Relaxed structures from a DFT study of these cases:
- atomic F on the Al-terminated Al3Ti(110) surface; 1.4 F atoms/nm²
- subsurface interstitial F under the Al-terminated Al3Ti(110) surface; 1.4 F atoms/nm²
- inward diffusion of F at the Al-terminated Al3Ti(110) surface; 1.4 F atoms/nm²
- outward diffusion of F at the Al-terminated Al3Ti(110) surface; 1.4 F atoms/nm²
- the transition state for diffusion of F into the Al-terminated Al3Ti(110) surface; 1.4 F atoms/nm²

They can include metastable forms, forms that only their symmetry keeps from distorting, and reference structures, such as a clean host or a free molecule. Many lattices were held, and may come from another functional. Learned potentials proposed many of the starting structures, and made any amorphous part.

A slab (42 Al, 1 F and 12 Ti atoms), relaxed in rev-vdW-DF2 with the first 18 atoms held:
55
Lattice="9.1961 0 0 -4.0263 7.6053 0 0 0 24.3" pbc="T T F"
Al 4.598 0 5.5
Al 6.992 1.268 5.5
Al 0.191 2.535 5.5
Al 2.585 3.803 5.5
Al 4.979 5.07 5.5
Al -1.823 6.338 5.5
Ti 0 0 6.854
Al 2.394 1.268 6.854
Ti 4.789 2.535 6.854
Al -2.013 3.803 6.854
Ti 0.381 5.07 6.854
Al 2.776 6.338 6.854
Al 4.598 0 8.209
Al 6.992 1.268 8.209
Al 0.191 2.535 8.209
Al 2.585 3.803 8.209
Al 4.979 5.07 8.209
Al -1.823 6.338 8.209
Al 0 0 9.567
Ti 2.393 1.267 9.632
Al 4.791 2.531 9.56
Ti -2.012 3.803 9.632
Al 0.381 5.07 9.567
Ti 2.776 6.336 9.626
Al 6.993 1.267 10.933
Al 0.187 2.534 10.94
Al 2.584 3.797 10.931
Al 4.984 5.068 10.931
Al -1.82 6.34 10.94
Al 0.571 7.604 10.933
Al 2.388 1.266 12.322
Ti 4.794 2.523 12.257
Al -2.009 3.808 12.322
Ti 0.387 5.072 12.278
Al 2.78 6.329 12.304
Ti 5.164 7.601 12.278
Al 4.608 0.007 13.642
Al 6.98 1.263 13.643
Al 2.583 3.801 13.633
Al 4.981 5.07 13.633
Al 0.18 2.529 13.652
Al -1.812 6.342 13.652
Ti 2.382 1.27 15.031
Ti -2.009 3.814 15.031
Ti 2.793 6.303 14.978
Al 4.781 2.547 15.093
Al 9.178 0 15.212
Al 0.39 5.084 15.213
Al 4.526 0.024 16.32
Al 7.012 1.34 16.321
Al 0.203 2.552 16.303
Al 2.593 3.797 16.29
Al 4.978 5.06 16.29
Al -1.845 6.336 16.303
F 5.776 0.669 17.593

A slab (42 Al, 1 F and 12 Ti atoms), relaxed in rev-vdW-DF2 with the first 18 atoms held:
55
Lattice="9.1961 0 0 -4.0263 7.6053 0 0 0 24.3" pbc="T T F"
Al 4.598 0 5.5
Al 6.992 1.268 5.5
Al 0.191 2.535 5.5
Al 2.585 3.803 5.5
Al 4.979 5.07 5.5
Al -1.823 6.338 5.5
Ti 0 0 6.854
Al 2.394 1.268 6.854
Ti 4.789 2.535 6.854
Al -2.013 3.803 6.854
Ti 0.381 5.07 6.854
Al 2.776 6.338 6.854
Al 4.598 0 8.209
Al 6.992 1.268 8.209
Al 0.191 2.535 8.209
Al 2.585 3.803 8.209
Al 4.979 5.07 8.209
Al -1.823 6.338 8.209
Al 0.381 5.071 9.538
Al 9.181 0.007 9.567
Al 4.792 2.552 9.567
Ti 2.397 1.263 9.658
Ti -2.001 3.81 9.654
Ti 2.763 6.333 9.654
Al 4.623 0.051 10.879
Al 7.007 1.275 10.943
Al 0.192 2.514 10.943
Al 2.603 3.791 10.942
Al 4.965 5.063 10.943
Al -1.878 6.346 10.879
Ti 0.426 4.986 12.182
Ti 4.789 2.526 12.295
Ti -4.017 7.6 12.296
Al 2.369 1.318 12.373
Al 7.153 3.842 12.368
Al 2.761 6.385 12.368
F -0.368 6.488 13.292
Al 7.111 1.307 13.651
Al 0.197 2.592 13.694
Al 2.536 3.83 13.694
Al 4.881 4.996 13.651
Al 4.76 0.294 13.832
Al -2.154 6.369 13.832
Ti 2.364 1.327 15.132
Ti 7.165 3.809 15.112
Ti 2.782 6.357 15.112
Al 9.156 0.072 15.296
Al 4.754 2.609 15.296
Al 0.415 5.008 15.413
Al 6.934 1.306 16.32
Al 4.982 5.141 16.319
Al 0.173 2.52 16.378
Al 2.608 3.809 16.377
Al -1.795 6.338 16.404
Al 0.557 7.583 16.404

A slab (42 Al, 1 F and 12 Ti atoms), relaxed in rev-vdW-DF2 with the first 18 atoms held:
55
Lattice="9.1961 0 0 -4.0263 7.6053 0 0 0 24.3" pbc="T T F"
Al 4.598 0 5.5
Al 6.992 1.268 5.5
Al 0.191 2.535 5.5
Al 2.585 3.803 5.5
Al 4.979 5.07 5.5
Al -1.823 6.338 5.5
Ti 0 0 6.854
Al 2.394 1.268 6.854
Ti 4.789 2.535 6.854
Al -2.013 3.803 6.854
Ti 0.381 5.07 6.854
Al 2.776 6.338 6.854
Al 4.598 0 8.209
Al 6.992 1.268 8.209
Al 0.191 2.535 8.209
Al 2.585 3.803 8.209
Al 4.979 5.07 8.209
Al -1.823 6.338 8.209
Al 0.004 0.002 9.561
Al 4.788 2.535 9.555
Ti 7.181 3.801 9.636
Al 0.379 5.07 9.56
Ti 2.777 6.338 9.618
Ti 2.399 1.27 9.659
Al 4.6 0.008 10.934
Al 6.989 1.273 10.932
Al 0.19 2.538 10.942
Al 2.592 3.8 10.933
Al 4.981 5.064 10.933
Al -1.82 6.337 10.942
Ti 0.01 0.006 12.256
Ti 4.798 2.54 12.283
Al -2.002 3.81 12.341
Ti 0.386 5.073 12.251
Al 2.773 6.336 12.282
Al 2.407 1.277 12.392
Al 7.079 1.179 13.613
Al 2.515 3.833 13.63
Al 4.955 5.195 13.615
Al 0.558 7.531 13.629
Al 0.17 2.53 13.653
Al -1.837 6.325 13.652
F 5.045 2.676 14.407
Ti 2.738 6.317 14.983
Ti 7.042 3.728 15.105
Al 0.288 5.02 15.095
Al 0 0.001 15.162
Ti 2.379 1.259 15.16
Al 4.7 2.487 16.237
Al 7.01 1.125 16.327
Al 0.115 2.527 16.32
Al 2.457 3.871 16.3
Al 4.87 5.165 16.328
Al -1.873 6.281 16.319
Al 0.557 7.46 16.298

A slab (42 Al, 1 F and 12 Ti atoms), relaxed in rev-vdW-DF2 with the first 18 atoms held:
55
Lattice="9.1961 0 0 -4.0263 7.6053 0 0 0 24.3" pbc="T T F"
Al 4.598 0 5.5
Al 6.992 1.268 5.5
Al 0.191 2.535 5.5
Al 2.585 3.803 5.5
Al 4.979 5.07 5.5
Al -1.823 6.338 5.5
Ti 0 0 6.854
Al 2.394 1.268 6.854
Ti 4.789 2.535 6.854
Al -2.013 3.803 6.854
Ti 0.381 5.07 6.854
Al 2.776 6.338 6.854
Al 4.598 0 8.209
Al 6.992 1.268 8.209
Al 0.191 2.535 8.209
Al 2.585 3.803 8.209
Al 4.979 5.07 8.209
Al -1.823 6.338 8.209
Al 9.172 0.032 9.598
Ti 2.43 1.198 9.603
Al 4.774 2.573 9.598
Al 0.354 5.121 9.588
Ti -1.999 3.798 9.664
Ti 2.771 6.323 9.664
F 1.597 2.773 10.69
Al 6.867 1.203 10.936
Al 5.102 5.137 10.937
Al 4.568 0.005 10.971
Al -1.81 6.365 10.971
Al -0.152 2.469 11.105
Al 2.832 4.049 11.106
Ti 4.799 2.55 12.329
Ti 5.15 7.605 12.329
Al 7.133 3.889 12.402
Ti 0.355 5.118 12.354
Al 2.73 6.427 12.402
Al 2.461 1.14 12.456
Al 4.612 0.006 13.734
Al 6.996 1.316 13.683
Al 0.203 2.55 13.72
Al 2.564 3.8 13.721
Al 4.935 5.093 13.683
Al -1.838 6.329 13.734
Ti 2.389 1.271 15.145
Ti 7.167 3.82 15.111
Ti 2.766 6.358 15.111
Al -0.009 0.019 15.258
Al 4.773 2.551 15.259
Al 0.367 5.09 15.268
Al 6.982 1.284 16.344
Al 4.967 5.086 16.344
Al 4.591 0.018 16.379
Al 0.175 2.556 16.362
Al 2.572 3.826 16.362
Al -1.838 6.351 16.379

A slab (42 Al, 1 F and 12 Ti atoms), relaxed in rev-vdW-DF2 with the first 18 atoms held:
55
Lattice="9.1961 0 0 -4.0263 7.6053 0 0 0 24.3" pbc="T T F"
Al 4.598 0 5.5
Al 6.992 1.268 5.5
Al 0.191 2.535 5.5
Al 2.585 3.803 5.5
Al 4.979 5.07 5.5
Al -1.823 6.338 5.5
Ti 0 0 6.854
Al 2.394 1.268 6.854
Ti 4.789 2.535 6.854
Al -2.013 3.803 6.854
Ti 0.381 5.07 6.854
Al 2.776 6.338 6.854
Al 4.598 0 8.209
Al 6.992 1.268 8.209
Al 0.191 2.535 8.209
Al 2.585 3.803 8.209
Al 4.979 5.07 8.209
Al -1.823 6.338 8.209
Al 0 0.001 9.567
Ti 2.395 1.265 9.626
Al 4.788 2.536 9.567
Ti 7.182 3.802 9.634
Al 0.383 5.067 9.561
Ti 2.777 6.338 9.632
Al 6.995 1.268 10.939
Al 0.19 2.533 10.934
Al 2.586 3.802 10.934
Al 4.977 5.068 10.94
Al -1.823 6.333 10.932
Al 0.577 7.602 10.931
Ti 0.006 0.002 12.28
Al 2.399 1.258 12.304
Ti 4.783 2.53 12.279
Al 7.176 3.802 12.323
Ti 0.388 5.059 12.257
Al 2.781 6.34 12.322
Al 4.601 -0.001 13.633
Al 0.202 2.54 13.644
Al 2.574 3.795 13.645
Al -1.824 6.336 13.634
Al 7.003 1.27 13.65
Al 4.971 5.061 13.652
Ti 2.414 1.23 14.977
Ti 7.172 3.803 15.032
Ti 2.784 6.347 15.03
Al 0.373 5.083 15.084
Al 0.013 0.01 15.214
Al 4.774 2.53 15.215
Al 6.976 1.264 16.3
Al 0.124 2.559 16.317
Al 2.609 3.874 16.323
Al 4.997 5.083 16.301
Al -1.811 6.329 16.29
Al 0.575 7.591 16.291
F 1.372 3.212 17.589

A slab (42 Al, 1 F and 12 Ti atoms), relaxed in rev-vdW-DF2 with the first 18 atoms held:
55
Lattice="9.1961 0 0 -4.0263 7.6053 0 0 0 24.3" pbc="T T F"
Al 4.598 0 5.5
Al 6.992 1.268 5.5
Al 0.191 2.535 5.5
Al 2.585 3.803 5.5
Al 4.979 5.07 5.5
Al -1.823 6.338 5.5
Ti 0 0 6.854
Al 2.394 1.268 6.854
Ti 4.789 2.535 6.854
Al -2.013 3.803 6.854
Ti 0.381 5.07 6.854
Al 2.776 6.338 6.854
Al 4.598 0 8.209
Al 6.992 1.268 8.209
Al 0.191 2.535 8.209
Al 2.585 3.803 8.209
Al 4.979 5.07 8.209
Al -1.823 6.338 8.209
Al 4.787 2.537 9.522
Al 0.003 0.011 9.57
Al 0.37 5.074 9.571
Ti 2.774 6.341 9.648
Ti 2.405 1.275 9.655
Ti 7.171 3.797 9.655
Al 7.009 1.256 10.943
Al 0.177 2.53 10.944
Al 2.541 3.809 10.895
Al 4.998 5.11 10.894
Al -1.811 6.346 10.944
Al 0.571 7.585 10.943
Ti 4.826 2.464 12.155
Ti 0.392 5.069 12.297
Ti 5.164 7.596 12.297
Al 2.363 1.306 12.374
Al -2.028 3.851 12.374
Al 2.758 6.371 12.367
F 4.084 3.863 13.422
Al 4.602 0.063 13.694
Al 6.937 1.299 13.694
Al 0.093 2.463 13.658
Al -1.709 6.377 13.658
Al 2.257 3.838 13.812
Al 5.134 5.36 13.811
Ti 2.376 1.271 15.129
Ti -2.006 3.819 15.129
Ti 2.746 6.392 15.114
Al -0.03 0.068 15.285
Al 0.34 5.133 15.285
Al 4.823 2.47 15.502
Al 0.187 2.6 16.329
Al -1.876 6.376 16.329
Al 7.025 1.255 16.381
Al 2.598 3.813 16.402
Al 4.962 5.064 16.4
Al 0.563 7.572 16.38
